MgCd3Zn4O8 (Cm), Cu at the Zn position (Cu_Zn) (site 1 of 3), 25% Cu doping
functional: DFT-PBEsol
lattice parameter along the a axis: 11.90 Å
b: 6.656 Å
cell length c: 5.300 Å
⟨d⟩ from the doped site to its 4 NNs: 1.989 Å
per-atom volume change ΔV/V_0: -0.979 %

GaInAsBi (P3m1), (11-20) slab, t_film = 8.7 Å
functional: DFT (LDA)
EA: 4.10 eV

WMoSi4 (Cmme), (110) slab, t_film = 7.9 Å
functional: DFT-PBE
computed band-gap energy: 0.00 eV

gamma-TiAl
functional: DFT-PBE
density of states within about 0.2 eV of the Fermi energy: 0.908 states/eV per atom
mean Fermi speed: 3.658 10⁵ m/s

BiSbTe3 (R3m), nanosheet, layer count 1
functional: HSE06@PBE
remark: doubtful
VBM depth below vacuum: 5.22 eV

Mg2ZnCl6 (C2/m), sheet, 1 layer
functional: r²SCAN+D3(BJ)
EA: 2.64 eV

TaWMo (Fmm2)
functional: DFT-PBEsol
density of states within about 0.2 eV of the Fermi energy: 0.473 states/eV per atom
mean Fermi speed: 7.874 10⁵ m/s

PbCaH4 (Pmn21)
functional: DFT-PBEsol
density of states within about 0.4 eV of the Fermi energy: 0.039 states/eV per atom

In2AlPAs2 (Cm), (010) slab, t_film = 8.2 Å
functional: PBE+D3(BJ)
computed smallest direct gap: 1.434 eV

BiAsSeTe2 (R3m), nanosheet, number of layers: 2
functional: HSE06@PBE
remark: doubtful
EA: 4.41 eV

CuGaSSe (Cc), under +0.75% of biaxial strain in the (001) plane ({001} on the underlying tetragonal axes)
functional: PW91
computed largest spacing between adjacent energy levels near the Fermi level: 0.486 eV
computed HOMO-LUMO energy gap ΔE_HL: 0.486 eV
measured: unstrained CuGaSSe (I-42d): optical gap 1.92 eV (absorption)

Cu2H (C2/m), neutral Cu monovacancy (V_Cu), supercell size: 36 atoms
functional: r²SCAN+D3(BJ)-ATM
density of states within about 0.4 eV of the Fermi energy: 0.157 states/eV per atom